Calculated properties

## trigonal MgZn5S3Te3 [P3m1, No. 156], neutral zinc vacancy (VZn) (site 2 of 5), periodic cell with 36 atoms
r2SCAN meta-GGA results
average outward movement of the atoms coordinating the defect site: -0.181 angstrom
largest displacement of a host atom: 0.231 angstrom

## rhombohedral Sc2GeS [R-3m, No. 166], arsenic at the sulfur position (AsS), 1/7 substitution
DFT-LDA results
remark: doubtful: it includes the strain energy of another functional's geometry
substitution energy E_sub: 1.66 eV